[RPBE//rev-vdW-DF2] reaction TaH3Cp2* → TaH3(Cp)* + (Cp)* on Si-terminated TaSi2(10-12) (remark: it probably has a faster way to split; DFT didn't follow the whole path): activation barrier from the adsorbed reactant = 0.96 eV, energy of the transition state relative to the gas-phase reactant = 0.94 eV
[HISS] indium gallium zinc oxide [P2/m, monoclinic], vacancy-vacancy pair (V_O–V_In), in the cation-ordered cell, at the In site with 6 O nearest neighbours (average bond 2.19 Å) and the O site with 3 In and 1 Zn nearest neighbours (average bond 2.12 Å), spin moment 1 μB for charge +2 and 2 μB for charge +1, with the charge-+1 state metastable (remark: one charge is never the lowest (negative U); this method missed its lab check): transition level above valence band (+2/+1) = 3.73 eV, transition level below conduction band (+2/+1) = 0.31 eV